Calculated properties

Al3BP3As (Pmm2), Sn substituting for P (next to 2 Al and 2 B), 1 in 12 | DFT-r2SCAN | net spin magnetisation per cell: 1 Bohr magnetons | highest spin moment of any atom: 0.135 Bohr magnetons
BaMo2F8 (Immm), (010) surface, 8.3 Å film | DFT-r2SCAN (remark: not the ground state) | highest spin moment of any atom: 1.929 Bohr magnetons
Co$_2$Ge$_2$PdPt (#99) | HISS | electronic DOS in a window of about ±0.4 eV centered on the Fermi energy: 0.220 states/eV per atom | spin polarisation of the electronic states near the Fermi level: -9.77 % | highest spin moment of any atom: 1.594 Bohr magnetons
NbO$_4$Rh (#13) | DFT-PBEsol | electron effective mass m*: 0.72 m₀
MgPd2Ag (P4/mmm), neutral Mg vacancy, 32-atom cell | r2SCAN+rVV10+SOC | electronic DOS in a window of about ±0.4 eV centered on the Fermi energy: 0.359 states/eV per atom
ordered RhIn$_{0.2}$Al$_{0.8}$ (#123), (110) surface, 8.4 Å thick | r2SCAN+D3(BJ)-ATM | electronic DOS in a window of about ±0.2 eV centered on the Fermi energy: 0.412 states/eV per atom
Li8Rh4AlGa3 (P-43m) | SCAN | electronic DOS in a window of about ±0.4 eV centered on the Fermi energy: 0.301 states/eV per atom
Bi$_2$GeTe$_4$ (#166), tantalum substituting for germanium (TaGe), 1/4 substitution | DFT-HSE06 | theoretical widest DOS gap near the Fermi level E$_F$: 0.448 eV | theoretical highest occupied to lowest unoccupied eigenvalue gap: 0.091 eV | net spin magnetisation per cell: 3 Bohr magnetons | highest spin moment of any atom: 1.825 Bohr magnetons; vs measured: undoped Bi2GeTe4 (R-3m): band gap = 0.18 eV
Ir$_2$MgSc$_3$ (#123), (110) surface, 4.4 Å thick | rev-vdW-DF2 (remark: doubtful: it includes the strain energy of another functional's geometry) | E$_{surf}$: 1.4 J/m^2
C$_2$N$_4$Si (#224), platinum substituting for silicon (PtSi), 1/8 substitution | vdW-DF2 | net spin magnetisation per cell: 4 Bohr magnetons | highest spin moment of any atom: 1.670 Bohr magnetons
ordered W$_{0.25}$Mo$_{0.75}$S$_{0.5}$Te$_{1.5}$ (#8), neutral sulfur-site vacancy (VS) (next to 3 Mo), relative to the pure elements, supercell of 24 atoms | DFT-HSE06 (remark: doubtful: it includes the strain energy of another functional's geometry) | defect formation enthalpy ΔH$_f$: 3.5 eV
Hf$_2$N$_4$Sc$_3$ (#12), (001) surface, 20.2 Å thick | HISS | theoretical bandgap: 0.0 eV
O$_4$ScV (#13) | DFT-PBEsol | electron effective mass m*: 3.00 m₀
GaTiZn (#187) | DFT-r2SCAN | length of lattice vector a: 4.199 Å | c: 2.959 Å | calculated density: 6.726 g/cm^3 | mean NN distance: 2.563 Å | closest atom–atom distance: 2.424 Å
N$_6$OP$_4$ (#58), arsenic substituting for phosphorus (AsP) (next to 4 N), 1/16 substitution | MS1 (remark: doubtful: it includes the strain energy of another functional's geometry) | substitution energy: 3.3 eV
HfZr5N6 (P-6m2), neutral N vacancy (site 1 of 3), 48-atom cell, from the pure elements | DFT-r2SCAN | defect formation enthalpy ΔH$_f$: 3.7 eV